First-principles data

Ca3MgSe4 (Imm2); LDA; computed band gap 1.94 eV
ordered Ba0.5Ca0.5LiP (P-3m1, No. 164); PBEsol; hole mass (harmonic mean over directions) 0.221 m_e; shear modulus (Hill average) 35.20 GPa; Young's modulus (Hill average) 84.86 GPa; elastic constant C11 102.5 GPa; elastic constant C12 20.83 GPa